NaBa2Sr2Ta3O12 (space group Fmmm, No. 69) was studied in B3PW91 (remark: doubtful: it includes the strain energy of another functional's geometry), where its mixing energy relative to NaBa4Ta3O12 and NaSr4Ta3O12 in the Im-3m structure equals 1.950 meV atom⁻¹.